| crystal | system | theory | remark | result |
|---|---|---|---|---|
| isolated neutral Zr–In atom pair | zero of energy at infinitely separated atoms, lowest electronic state obtained | scalar-relativistic ωB97M-V | not checked against measurements | interaction energy ΔE_int at 2.2 Å 1.299 eV; interaction energy ΔE_int at 2.4 Å -0.210 eV; interaction energy ΔE_int at 2.6 Å -0.890 eV |
| amorphous ternary oxide containing gallium and zinc in a mole ratio of 1 to 5 | Zn atom (bonded to 3 O; to 4 O without the defect; 1.71 Å from the defect) at an O vacancy (charge 0; the missing O was bonded to 4 Zn; nearest metals Zn at 1.5 Å, Zn at 1.7 Å, Zn at 2.0 Å, Zn at 2.1 Å and Zn at 2.8 Å) | HSE06 on r2SCAN geometries | such values missed their lab check; a learned potential made the glass | ⁶⁷Zn quadrupolar coupling constant C_Q -24.8 MHz |